α-antimony telluride, Zr at the Sb position; DD-RSH-CAM; nearest-neighbour distance d$_{NN}$ of Zr (neighbour: Te), charge +1 2.91 Å; displacement of Zr from the lattice site in charge state +1 0.20 Å